Task: estimate the r2SCAN result for Tb5NiPb3 (P63/mcm).
Answer: imaginary part of the interband dielectric function at 3 eV 11 and imaginary part of the interband dielectric function at 5 eV 10

Task: estimate the r2SCAN result for the Mg-Pd-In compound Mg₅Pd₄In₄ (No. 87).
Answer: imaginary part of the interband dielectric function at 3 eV 7.9 and imaginary part of the interband dielectric function at 5 eV 3.9

Q: What does r2SCAN give for In (Cmce)?
A: The imaginary part of the interband dielectric function at 3 eV is 13 and the imaginary part of the interband dielectric function at 5 eV is 2.5.

Q: What does r2SCAN give for Mg₂Pd₆H (magnesium palladium hydride) (No. 225)?
A: The imaginary part of the interband dielectric function at 0.5 eV is 31, the imaginary part of the interband dielectric function at 0.75 eV is 23, the imaginary part of the interband dielectric function at 1 eV is 35, the imaginary part of the interband dielectric function at 1.25 eV is 21, the imaginary part of the interband dielectric function at 1.5 eV is 15 and the imaginary part of the interband dielectric function at 2 eV is 15.

Task: estimate the r2SCAN result for the Ba-Sr-Au compound BaSr₂Au₂ (No. 11).
Answer: imaginary part of the interband dielectric function at 0.5 eV 41, imaginary part of the interband dielectric function at 0.75 eV 33, imaginary part of the interband dielectric function at 1 eV 28, imaginary part of the interband dielectric function at 1.25 eV 24, imaginary part of the interband dielectric function at 1.5 eV 18 and imaginary part of the interband dielectric function at 2 eV 8.0

Task: estimate the r2SCAN result for Ba₂GeSi₂ (No. 12).
Answer: imaginary part of the interband dielectric function at 0.5 eV 25, imaginary part of the interband dielectric function at 0.75 eV 27, imaginary part of the interband dielectric function at 1 eV 19, imaginary part of the interband dielectric function at 1.25 eV 18, imaginary part of the interband dielectric function at 1.5 eV 14 and imaginary part of the interband dielectric function at 2 eV 12

Q: What does r2SCAN+rVV10 give for MnCrS₄ (manganese chromium sulfide) (No. 10)?
A: The imaginary part of the interband dielectric function at 0.5 eV is 20, the imaginary part of the interband dielectric function at 0.75 eV is 14, the imaginary part of the interband dielectric function at 1 eV is 11, the imaginary part of the interband dielectric function at 1.25 eV is 12, the imaginary part of the interband dielectric function at 1.5 eV is 7.7 and the imaginary part of the interband dielectric function at 2 eV is 7.7.

Q: What does r2SCAN give for Ta₄AlP (tantalum aluminum phosphide) (No. 124)?
A: The imaginary part of the interband dielectric function at 0.5 eV is 79, the imaginary part of the interband dielectric function at 0.75 eV is 47, the imaginary part of the interband dielectric function at 1 eV is 33, the imaginary part of the interband dielectric function at 1.25 eV is 27, the imaginary part of the interband dielectric function at 1.5 eV is 27 and the imaginary part of the interband dielectric function at 2 eV is 26.

Q: What does r2SCAN give for Sr₂Pd₄BiAs₃ (strontium palladium bismuth arsenide) (No. 115)?
A: The imaginary part of the interband dielectric function at 3 eV is 5.4 and the imaginary part of the interband dielectric function at 5 eV is 6.6.

Q: What does r2SCAN give for Zn (P63/mmc)?
A: The imaginary part of the interband dielectric function at 3 eV is 11 and the imaginary part of the interband dielectric function at 5 eV is 1.8.

Task: estimate the r2SCAN result for CaCo₂AsP (No. 107).
Answer: imaginary part of the interband dielectric function at 3 eV 8.8 and imaginary part of the interband dielectric function at 5 eV 7.5

Q: What does r2SCAN give for the Ca-Pt-Ga compound CaPt₄Ga₂ (No. 136)?
A: The imaginary part of the interband dielectric function at 3 eV is 14 and the imaginary part of the interband dielectric function at 5 eV is 5.3.